Calculated properties

formula; symmetry; case; functional; remark; result
monoclinic gallium sesquioxide; #12; decohesion between adjacent (001) planes, β-Ga₂O₃ prototype, setting b < c < a, β = 104°, O/O terminations, atomic plane spacing of 0.71 Å at the cut; r2SCAN meta-GGA; on a k-mesh that may miss the band edges; "calculated band gap (at a rigid opening of 0.15 Å) 2.92 eV; calculated band gap (at a rigid opening of 0.3 Å) 2.61 eV; calculated band gap (at a rigid opening of 0.45 Å) 2.15 eV; calculated band gap (at a rigid opening of 0.54 Å) 1.91 eV; calculated band gap (at a rigid opening of 0.6 Å) 1.75 eV; calculated band gap (at a rigid opening of 0.8 Å) 1.31 eV"
loss of one H atom from adsorbed CH3CH2CH2CH3 to the Mo(110) surface, leaving CH3CH2CH2CH2* and H*; -; -; RPBE//rev-vdW-DF2; the reactant is unbound in this method, so this means little; activation barrier from the adsorbed reactant 0.89 eV
gaseous NiCp2; -; -; ωB97M(2)//PBE0-D3(BJ); -; energy of the broken-symmetry singlet relative to the triplet 24.5 kJ/mol
C14 Cr2Ta; -; at the r2SCAN equilibrium geometry; DFT (PBEsol); -; "ballistic conductance per area (across the (0001) plane) 0.651 ×10¹⁵ S/m²; ballistic conductance per area (across the (10-10) plane) 0.497 ×10¹⁵ S/m²; ballistic conductance per area (across the (11-20) plane) 0.513 ×10¹⁵ S/m²; ballistic conductance per area (across the (10-11) plane) 0.533 ×10¹⁵ S/m²"
cubic elemental rhodium; #225; Cr replacing Rh at the coherent twin interface with (111) twin plane; r2SCAN meta-GGA; -; "magnetic moment of Cr (on the site nearest the fault plane) 2.53 μB; magnetic moment of Cr (far from the fault) 2.50 μB"
cubic cobalt disilicide; #225; CaF2 prototype, tensile axis ∥ [221], all other σij = 0; RPBE; the structure may change to another form before the highest stress; "true tensile stress (at 8.1% tensile strain) 10.8 GPa; true tensile stress (at 8.8% tensile strain) 11.0 GPa; true tensile stress (at 9.4% tensile strain) 11.1 GPa; true tensile stress (at 10% tensile strain) 11.4 GPa; true tensile stress (at 12.5% tensile strain) 15.5 GPa; true tensile stress (at 15% tensile strain) 19.3 GPa"
Cl substituting for Ni at the Σ5 (310)[001] symmetric tilt grain boundary in CsCl-type NiAl; -; 3.86 solute atoms per nm²; LAK + Landauer transport; "the same calculation in r2SCAN missed its lab check on pure metals' clean boundaries; the solute changed the boundary's structure"; "specific resistance added to the clean boundary's 0.541 fΩ m²; specific resistance 1.14 fΩ m²; mean electron reflection probability 53.1 %; Landauer conductance per area 0.4677 ×10¹⁵ S/m²"
amorphous InGaZnO4 with a low mass density of 5.24 g cm⁻³; -; "O atom (bonded to 2 Ga and 1 Zn; 2.82 Å from the defect) at an O vacancy (charge +2; the missing O was bonded to 2 Ga and 1 Zn; nearest metals Ga at 2.2 Å, Zn at 2.3 Å, Ga at 2.6 Å, Zn at 3.0 Å and Ga at 3.3 Å)"; LAK on r2SCAN geometries; "such values missed their lab check; a learned potential made the glass; the structure isn't a minimum in HSE06; includes a lasting rearrangement of the glass"; quadrupole coupling C_Q of ¹⁷O 5.22 MHz
180° domain wall on (100) in polar orthorhombic (Pca21) ZrO2; -; under a biaxial strain of +1% in the two directions perpendicular to the polar axis, with the tetragonal pattern kept and the polar layers in register; HSE06 on r2SCAN+rVV10 geometries; not checked against measurements; "calculated band gap (of a single domain, on the supercell's k-mesh) 5.52 eV; calculated band gap (with the walls, on the supercell's k-mesh) 5.49 eV; valence band edge relative to a single domain's 0.00 eV; conduction band edge relative to a single domain's -0.02 eV"
In2O3 in the amorphous phase; -; "O atom (bonded to 4 In; 3.19 Å from the defect) at interstitial H (charge -1; as H on metal; nearest metals In at 1.9 Å, In at 2.0 Å, In at 2.8 Å, In at 2.8 Å and In at 3.1 Å)"; LAK on r2SCAN geometries; "such values missed their lab check; a learned potential made the glass; usually not the lowest form at this charge; includes a lasting rearrangement of the glass; the sign means little, as η is near 1"; quadrupole coupling C_Q of ¹⁷O -2.38 MHz
hydroxylated (101) face of α-cristobalite SiO2 with 4.9 OH nm⁻² present as single silanols; -; gain peak (mostly the O-H stretch of OH bonded to Si) in the infrared difference spectrum (after less before, reacting groups only, field normal to the surface, 20 cm-1 line width) of the step Hf-O-H* + HfCl4 → Hf-O-HfCl3* + HCl (earlier: HfCl4 binds at O-H and loses Cl as HCl, then H2O replaces the grafted group's Cl with OH, releasing HCl (three times)), 1.6 nm² surface cell; r2SCAN+rVV10; "such values missed their lab check in r2SCAN+rVV10; the product may have lower forms"; harmonic wavenumber 3780 cm-1
aqueous cleavage of the Si-N bond of Si(NHSiH3)2(OH)-NHSiH3 (a cluster model of silicon nitride) by water (helped by NH4⁺); -; 3 added explicit waters, c(etchant) = 1 mol/L, along the associative path; ωB97M-V/C-PCM//B3LYP-D4; "this method missed its lab check; in ωB97M-V/SMD it lies below a neighboring minimum, so is no barrier from that side"; Gibbs energy of the second transition state relative to the separated reactants (Si-N breaks, 25 °C) 38.0 kJ/mol
hydroxylated rutile SnO2(110) with 4.7 terminal OH and 4.7 bridging OH per nm²; -; "reaction (O)2Sn(NMe2)2* + H2O → (O)2Sn(NMe2)(OH)* + HNMe2 (co-reactant's ligand exchange; following O-H* + Sn(NMe2)4 → O-Sn(NMe2)3* + HNMe2 and then O-H* + O-Sn(NMe2)3* → (O)2Sn(NMe2)2* + HNMe2; the grafted Sn is bonded to two O of the surface), 1.29 nm² supercell"; r2SCAN+rVV10; "sensitive to the slab's thickness; the starting fragment isn't quite the equation's"; "H-N distance at the transition state (a bond that the reaction forms) 1.37 Å; Sn-O distance at the transition state (a bond that the reaction forms) 2.24 Å; O-H distance at the transition state (a bond that the reaction breaks) 1.17 Å; Sn-N distance at the transition state (a bond that the reaction breaks) 2.14 Å; lower bound on the transition state's imaginary frequency 906 cm-1"
(111) cubic columbium carbide surface; #225; one face of a slab cut with steps, 15.5 Å thick, lateral cell 6.34 by 6.34 Å, included angle 60°, uppermost Nb on that face; r2SCAN meta-GGA; -; "Bader charge 1.50 e; shortest Nb-C distance 1.977 Å"
gas-phase reaction AuMe(CO) → AuMe + CO; -; -; r2SCAN-D4//PBE0-D3(BJ); this method missed its lab check; bond dissociation enthalpy at 298 K 161.7 kJ/mol
gaseous Zn(Me-amd)2; -; Me-amd: N,N'-dimethylacetamidinato; PBE0-D3(BJ); -; "dipole moment 0.01 D; HOMO energy -5.41 eV; calculated HOMO-LUMO gap 5.17 eV; zero-point energy 686.1 kJ/mol; standard entropy at 298 K 581 J/(mol K); harmonic wavenumber of the strongest infrared band 1603 cm-1"
hexagonal carborundum; #186; basal Shockley partial with an angle of 90° between its Burgers vector and line direction, 4H polytype, Burgers vector 1/3⟨1-100⟩, line along ⟨11-20⟩, glide plane (0001), core structure: glide set, with the double-period reconstruction, dipole array with cores 19 Å apart; r2SCAN meta-GGA; not checked against measurements; "core energy (core radius b, mean of the C and Si cores) 0.580 eV/Å; line energy (core, elastic and stacking fault parts, mean of the C and Si cores) 1.394 eV/Å; prelogarithmic elastic factor 0.374 eV/Å; excess volume per unit length (mean of the C and Si cores) 0.7 Å³/Å"
gas-phase reaction Ta(CH3O)5 → TaO(CH3O)4 + CH3; -; -; optB88-vdW//PBE0-D3(BJ); not checked against measurements; reaction enthalpy at 298 K 343.6 kJ/mol
gas-phase electron-impact dissociative ionization NiCl + e⁻ → Ni⁺ + Cl + 2e⁻; -; -; ωB97M-V//ωB97X-D3(BJ); "not checked against measurements; the double hybrid and the other functionals disagree; an electronic state is unsure"; thermochemical threshold energy at 0 K 11.50 eV
amorphous Si3N4 with 4.3 NH2 and 4.3 NH per nm²; -; "N atom (in C6H18HfN3; bonded to 2 C and Hf; N-C 1.45 Å, N-Hf 2.07 Å) of the adsorbed product of the step N-H* + Hf(NMe2)4 → N-Hf(NMe2)3* + HNMe2, coverage 0.86 per nm²"; HSE06 ΔSCF on r2SCAN+rVV10 geometries; "not checked against measurements; one small patch, and a learned potential made the glass; the surface is metastable, as it has a lower form; the product may have lower forms"; core-level N 1s binding-energy shift (relative to N bonded to 2 C and Hf in gaseous Hf(NMe2)4) -1.11 eV
gaseous TeCl(NEtMe); -; -; PBE0-D3(BJ); -; "Te-Cl distance (centre to ligand) 2.388 Å; Te-N distance (centre to ligand) 1.961 Å; intrinsic atomic orbital charge on the central Te 0.58 e; Bader charge on the central Te 0.89 e"
an isolated pair of neutral Fe and Rb atoms; -; lowest electronic state found, head-on collision, by centre-of-mass energy; scalar-relativistic MP2; "not checked against measurements; far from CCSD(T), as second order isn't enough"; distance of closest approach (at 30 eV) 1.271 Å
neutral Cr atom interacting with a neutral Bi atom in vacuum; -; zero of energy at infinitely separated atoms, lowest electronic state obtained; scalar-relativistic LDA; "not checked against measurements; lacks spin-orbit coupling, which matters here"; "interaction energy (1.1 Å apart) 129.2 eV; interaction energy (1.2 Å apart) 85.50 eV; interaction energy (1.3 Å apart) 56.23 eV; interaction energy (1.4 Å apart) 36.90 eV; interaction energy (1.5 Å apart) 23.50 eV; interaction energy (1.6 Å apart) 14.66 eV"
RuAl(110) slab, initially bare, with N surface coverage of 8.0 atoms per square nanometre; -; reaction N(g) → N(surface), 1.00 nm² supercell; rev-vdW-DF2//r2SCAN+rVV10; "r2SCAN+rVV10 missed its lab check; r2SCAN+rVV10's magnetism here may be an artefact; this coverage is unstable against its neighbours, or a lower structure was missed"; mean reaction energy (from zero up to this coverage) -5.53 eV
gaseous LaMe2(OH); -; name: hydroxodimethyllanthanum; binary-encounter-Bethe (BEB) theory on Hartree-Fock orbitals with an ωB97M-V threshold; "not checked against measurements; Hartree-Fock's electronic state may differ from DFT's"; "total electron-impact ionization cross section at 70 eV 14.4 Å²; total electron-impact ionization cross section at 100 eV 13.8 Å²; total electron-impact ionization cross section at 200 eV 10.8 Å²; total electron-impact ionization cross section at 500 eV 6.30 Å²; total electron-impact ionization cross section at 1000 eV 3.80 Å²"
MgCu2-type BaPd2; -; at the r2SCAN equilibrium geometry; r2SCAN + Boltzmann transport with a constant mean free path; not checked against measurements; "transverse orbital magnetoresistance Δρ/ρ (averaged over three axes, with field times mean free path at 100 T nm) 2.4 %; transverse orbital magnetoresistance Δρ/ρ (averaged over three axes, with field times mean free path at 1000 T nm) 120 %; longitudinal orbital magnetoresistance Δρ/ρ (averaged over three axes, with field times mean free path at 100 T nm) 0.41 %; longitudinal orbital magnetoresistance Δρ/ρ (averaged over three axes, with field times mean free path at 1000 T nm) 6.4 %"
LuRh3B2; P6/mmm; r2SCAN structure; LAK; -; "ballistic conductance per area (across the (0001) plane) 0.979 ×10¹⁵ S/m²; ballistic conductance per area (across the (10-10) plane) 0.320 ×10¹⁵ S/m²; ballistic conductance per area (across the (11-20) plane) 0.325 ×10¹⁵ S/m²; ballistic conductance per area (across the (10-11) plane) 0.835 ×10¹⁵ S/m²"
c-elemental silicon; -; complex formed by substitutional Sn and substitutional N, charge 0, spin 1/2, about C3v symmetry, nucleus: Si with 4 Si at 2.35 to 2.36 Å, 7.78 Å from the atom with the most spin, mean of 3 alike; r2SCAN on HSE06 geometries; -; net spin on the atom (in its Voronoi cell) 0.007 electrons
freestanding anatase (I41/amd) TiO2 (100) slab with 8 cation layers; -; uncapped, biaxial strain: +2%; one-shot HSE06 on r2SCAN+rVV10 orbitals and geometries; "this method missed its lab check; the k-mesh can miss a band edge"; ionisation energy (from the bulk band edge, mean of both faces) 8.15 eV
Cu_6 cluster on H-terminated Si0.5Ge0.5(100)-(2×1) (one H per dimer atom); -; lowest-energy structure found, unreacted with the surface; r2SCAN+rVV10; "this method missed its lab check; an atom lies within the surface; includes the cost of raising sunken adatoms to the surface; a larger cell may hold a lower, longer shape; rests on an intact structure that is metastable against reacting with the surface"; "binding energy per atom against isolated adatoms (positive if bound) 0.71 eV; energy to detach one atom as an isolated adatom 0.85 eV"
H-covered Ge(110); -; "reaction SiH2Cl2(g) + H* → SiHCl2* + H2(g) (exchange with a surface group; the two bonds swap partners) at a surface Ge atom, 1.36 nm² cell"; transition-state theory on ωB97M-V//r2SCAN+rVV10 with a CCSD(T) cluster correction; not checked against measurements; "log10 of the rate of crossing the barrier in s⁻¹ (from the gas at 1 Torr, per free site, 300 °C) -18.4; log10 of the rate of crossing the barrier in s⁻¹ (from the gas at 1 Torr, per free site, 400 °C) -15.4; log10 of the rate of crossing the barrier in s⁻¹ (from the gas at 1 Torr, per free site, 500 °C) -13.1; log10 of the rate constant of crossing the barrier in s⁻¹ (from the adsorbed state, 300 °C) -9.6; log10 of the rate constant of crossing the barrier in s⁻¹ (from the adsorbed state, 400 °C) -6.4; log10 of the rate constant of crossing the barrier in s⁻¹ (from the adsorbed state, 500 °C) -4.0"
loss of one H atom from adsorbed Ir(CH2CHCH2)3 to the Ir(211) surface, leaving Ir(CH2CHCH2)2(CH2CCH2)* and H*; -; -; r2SCAN+rVV10//rev-vdW-DF2; the same calculation in rev-vdW-DF2 missed its lab check; "activation barrier from the adsorbed reactant 1.19 eV; energy of the transition state relative to the gas-phase reactant -5.13 eV"